Computed values

With GGA-PBEsol, we obtain for the (10-11) surface of Au4Al (space group R-3m) (5.1 Å film) an average nearest-neighbor distance ⟨d_NN⟩ of 2.606 angstrom, a vertical distance between the film's topmost and bottommost nuclei of 4.546 angstrom and a minimum distance between any two atoms of 2.504 angstrom.

With GGA-PBEsol, we obtain for an ordered Mg0.25Cd0.75S(010) slab (space group P2_1/m, #11) (7.6-Å-thick slab) an average nearest-neighbor distance ⟨d_NN⟩ of 2.515 angstrom, a vertical distance between the film's topmost and bottommost nuclei of 5.999 angstrom and a minimum distance between any two atoms of 2.421 angstrom.

Calculations on the (001) surface of MoAlB MAB phase (space group Cmcm) (6.2 Å film) with r²SCAN yield an average nearest-neighbor distance ⟨d_NN⟩ of 2.157 angstrom, a vertical distance between the film's topmost and bottommost nuclei of 4.771 angstrom and a minimum distance between any two atoms of 1.761 angstrom.

Calculations on the (001) surface of PdTe2 (space group Pa-3) (13.5 Å film) with GGA-PBE yield an average nearest-neighbor distance ⟨d_NN⟩ of 2.738 angstrom, a vertical distance between the film's topmost and bottommost nuclei of 11.90 angstrom and a minimum distance between any two atoms of 2.725 angstrom.

Calculations on a zinc(II) oxide(110) slab (space group F-43m, #216) (9.7-Å-thick slab) with GGA-PBEsol yield an average nearest-neighbor distance ⟨d_NN⟩ of 1.925 angstrom, a vertical distance between the film's topmost and bottommost nuclei of 8.099 angstrom and a minimum distance between any two atoms of 1.856 angstrom.

Calculations on the (110) surface of zinc-blende CdTe (space group F-43m) (13.8 Å film) with GGA-PBEsol yield an average nearest-neighbor distance ⟨d_NN⟩ of 2.775 angstrom, a vertical distance between the film's topmost and bottommost nuclei of 11.93 angstrom and a minimum distance between any two atoms of 2.758 angstrom.

With GGA-PBE, we obtain for the (100) surface of chalcostibite CuSbS2 (space group Pnma) (9.2 Å film) an average nearest-neighbor distance ⟨d_NN⟩ of 2.356 angstrom, a vertical distance between the film's topmost and bottommost nuclei of 7.825 angstrom and a minimum distance between any two atoms of 2.218 angstrom.

Calculations on the (100) surface of ZrCuSiAs (space group P4/nmm) (5.5 Å film) with GGA-PBEsol yield an average nearest-neighbor distance ⟨d_NN⟩ of 2.513 angstrom, a vertical distance between the film's topmost and bottommost nuclei of 3.980 angstrom and a minimum distance between any two atoms of 2.400 angstrom.

Calculations on the (010) surface of PdNiSi2 (space group Pmn21) (21.5 Å film) with GGA-PBEsol yield an average nearest-neighbor distance ⟨d_NN⟩ of 2.331 angstrom, a vertical distance between the film's topmost and bottommost nuclei of 20.28 angstrom and a minimum distance between any two atoms of 2.253 angstrom.

With GGA-PBE, we obtain for an ordered Ga0.75Al0.25N(11-20) slab (space group P3m1, #156) (4.8-Å-thick slab) an average nearest-neighbor distance ⟨d_NN⟩ of 1.871 angstrom, a vertical distance between the film's topmost and bottommost nuclei of 3.298 angstrom and a minimum distance between any two atoms of 1.802 angstrom.

With PBE+D3(BJ), we obtain for a 2D sheet of WSTe (space group R3m, #160) (4-layer stack) an average nearest-neighbor distance ⟨d_NN⟩ of 2.521 angstrom, a geometric thickness (center to center of the outermost atoms) of 22.62 angstrom and an average interlayer spacing of 6.405 angstrom.

With GGA-PBE, we obtain for a 2H-AuAlO2(11-20) slab (space group P6_3/mmc, #194) (7.3-Å-thick slab) an average nearest-neighbor distance ⟨d_NN⟩ of 1.909 angstrom, a vertical distance between the film's topmost and bottommost nuclei of 6.055 angstrom and a minimum distance between any two atoms of 1.786 angstrom.